First-principles data

## Cs2HgI4 (cesium mercury iodide) (P2_1)
HSE06@PBE results
theoretical band gap: 2.9 eV

## In7P4As3 (Cm), -1.2% biaxial strain in the (001) plane
PBE+D3(BJ) results
theoretical band gap: 0.3 eV

## Ga2AlAs3 (gallium aluminum arsenide) (Cm), Cm order with 44% unlike pairs
HSE06@PBE results
theoretical band gap: 1.5 eV

## YScAl4N6 (yttrium scandium aluminum nitride) (Cm)
PBEsol0 results
theoretical band gap: 4.4 eV

## Ca6PSbCl6 (P4/mmm), on the lattice of Ca6PAsCl6
r²SCAN results
theoretical band gap: 2.0 eV

## GeBiSb3Te7 (P3m1), +1.5% biaxial strain in the (0001) plane
DFT-LDA results
remark: doubtful: the gap is so narrow that the bands may be crossed or inverted
theoretical band gap: 0.1 eV

## TiMoRu3Co3 intermetallic (P4mm), at 4 GPa
r²SCAN results
theoretical band gap: 0.0 eV

## MgScSe2I (I-4m2)
DFT-LDA results
theoretical band gap: 1.6 eV